Calculated properties

DFT (r2SCAN) gives tetragonal LaYSc (P4/nmm) a plasma energy ħω_p of 2.59 eV, an rms Fermi velocity ⟨v_F²⟩^(1/2) of 2.42 ×10⁵ m/s, a ρ0λ product of 20.1 ×10⁻¹⁶ Ω m², a min. plasma freq. of 1.06 eV, a ħω_p (max) of 3.08 eV and a resistivity–mean free path product along the best axis of 14.2 ×10⁻¹⁶ Ω m².
r2SCAN+rVV10 predicts that UTeBr (Pmmn) has a magnitude of ms(U) with SOC of 2.61 Bohr magnetons.
r2SCAN+rVV10 shifted to the HSE06 gap predicts that C15H15N3O5S (P-1) has a photon energy at which the direct absorption coefficient reaches 1 μm⁻¹ of 4.76 eV, a computed energy difference ΔE (absorption onset minus band gap) of 0.04 eV, a photon energy at which the direct absorption coefficient reaches 10 μm⁻¹ of 4.76 eV, an α_dir(589 nm) of 0.00 per μm and a limiting efficiency of a 0.5-micrometre-thick solar cell based on the direct absorption spectrum of 0.0 %.
r2SCAN+rVV10 gives C20H10ClFN2O (P-1) an average volume per atom of 10.2 Å^3/atom.
DFT (r2SCAN) predicts that rhombohedral Sc4Rh2Ga (R-3m) has a plasma energy ħω_p of 2.96 eV, an rms Fermi velocity ⟨v_F²⟩^(1/2) of 3.38 ×10⁵ m/s, a ρ0λ product of 19.8 ×10⁻¹⁶ Ω m², a min. plasma freq. of 2.79 eV, a ħω_p (max) of 3.26 eV and a resistivity–mean free path product along the best axis of 15.9 ×10⁻¹⁶ Ω m².
DFT (r2SCAN) gives orthorhombic Y3CrS6 (Pnnm) a depth of the opposite-spin VBM below the overall VBM of 0.03 eV and a CBM offset between the two spin channels of 0.34 eV.
r2SCAN+U gives calcite-type nickelous carbonate an average Bader volume per Ni atom of 8.8 Å3, an average Bader volume per C atom of 2.8 Å3 and an average Bader volume per O atom of 11.2 Å3.
r2SCAN+rVV10 predicts that C6H12O4S (P21) has an average Bader charge of C of 0.31 e, an average Bader charge of H of 0.24 e, an average Bader charge of O of -1.19 e and an average Bader charge of S of -0.02 e.
DFT (r2SCAN) predicts that tetragonal Sr3In (P4/mmm) has a 5s-projected electron count per In site in the occupied bands of 1.7, a barycentre of the filled part of the In 5s band referenced to the Fermi energy of -5.11 eV, a 5p-projected electron count per In site in the occupied bands of 3.0 and a barycentre of the filled part of the In 5p band referenced to the Fermi energy of -1.15 eV.
DFT (r2SCAN) gives hexagonal TaFe3B2 (P6/mmm) a magnitude of ms(Fe) with SOC of 1.84 Bohr magnetons.
DFT (r2SCAN) gives hexagonal HfCuSn (P63mc) a 5p-projected electron count per Sn site in the occupied bands of 3.2 and a barycentre of the filled part of the Sn 5p band referenced to the Fermi energy of -3.81 eV.
DFT (r2SCAN) gives tetragonal Li4RhH4 (I4/m) a volume-specific absorption cross-section σ_abs/V of a small sphere in H₂O (400–700 nm) of 25 μm²/μm³ and a volume-specific absorption cross-section σ_abs/V of a small sphere in H₂O (700–1350 nm) of 24 μm²/μm³.
r2SCAN+U gives orthorhombic MgV3O7 (Pnma) a shortest V–O bond length of 1.62 angstrom and a shortest Mg–O bond length of 2.05 angstrom.
r2SCAN+rVV10 shifted to the HSE06 gap gives monoclinic Ca(H2PO2)2 (calcium phosphinate) (C2/c) a photon energy at which the direct absorption coefficient reaches 1 μm⁻¹ of 7.31 eV, a computed energy difference ΔE (absorption onset minus band gap) of 0.18 eV, a photon energy at which the direct absorption coefficient reaches 10 μm⁻¹ of 7.72 eV, an α_dir(589 nm) of 0.00 per μm and a limiting efficiency of a 0.5-micrometre-thick solar cell based on the direct absorption spectrum of 0.0 %.
hybrid DFT (HSE06) predicts that tetragonal Fr3Ca2I2Br5 (I4/mmm) has a computed smallest direct gap of 5.11 eV, a computed band gap with SOC of 4.75 eV and a computed min. direct gap (incl. SOC) of 4.75 eV.
DFT (r2SCAN) gives orthorhombic Ce3CrN6 (Cmc21) a splitting of the top two valence bands of 0.00 eV.